[r2SCAN shifted to the HSE06 gap] Nb12O29(SeO4) (C2, No. 5): long-wavelength index of refraction = 2.17, optical permittivity ε_opt = 4.69, n at 589 nm = 2.24, double refraction at long wavelengths = 0.042, birefringence Δn at 589 nm = 0.047, νd = 21
[r2SCAN+rVV10 shifted to the HSE06 gap] K2AgIrCl6 (R-3, No. 148): long-wavelength index of refraction = 2.01, optical permittivity ε_opt = 4.03, n at 589 nm = 2.10, double refraction at long wavelengths = 0.022, birefringence Δn at 589 nm = 0.024, E_onset (direct absorption, α = 1/μm) = 2.87 eV
[r2SCAN+rVV10 shifted to the HSE06 gap] C8H4O8Pb2 (P-1, No. 2): long-wavelength index of refraction = 1.88, optical permittivity ε_opt = 3.52, n at 589 nm = 1.91, double refraction at long wavelengths = 0.089, birefringence Δn at 589 nm = 0.095, νd = 34
[r2SCAN+rVV10 shifted to the HSE06 gap] GdAgTe2 (P-42_1m, No. 113): long-wavelength index of refraction = 3.08, optical permittivity ε_opt = 9.46, n at 589 nm = 3.89, double refraction at long wavelengths = 0.092, birefringence Δn at 589 nm = 0.110, E_onset (direct absorption, α = 1/μm) = 1.90 eV
[r2SCAN shifted to the HSE06 gap] Sr3UO6 (P2_1/c, No. 14): long-wavelength index of refraction = 1.90, optical permittivity ε_opt = 3.59, n at 589 nm = 1.93, double refraction at long wavelengths = 0.024, birefringence Δn at 589 nm = 0.025, νd = 35
[r2SCAN+rVV10 shifted to the HSE06 gap] anti-Ruddlesden-Popper Sr4P2O (I4/mmm, No. 139): long-wavelength index of refraction = 2.51, optical permittivity ε_opt = 6.28, n at 589 nm = 2.91, double refraction at long wavelengths = 0.084, birefringence Δn at 589 nm = 0.295, E_onset (direct absorption, α = 1/μm) = 1.99 eV
[r2SCAN shifted to the HSE06 gap] CaCu(CO3)2 (P-1, No. 2): long-wavelength index of refraction = 1.71, optical permittivity ε_opt = 2.92, n at 589 nm = 1.73, double refraction at long wavelengths = 0.250, birefringence Δn at 589 nm = 0.272, νd = 39
[r2SCAN shifted to the HSE06 gap] Li2PuSbSe4 (P2/m, No. 10): long-wavelength index of refraction = 2.99, optical permittivity ε_opt = 8.92, n at 589 nm = 3.42, double refraction at long wavelengths = 0.231, birefringence Δn at 589 nm = 0.352, E_onset (direct absorption, α = 1/μm) = 1.82 eV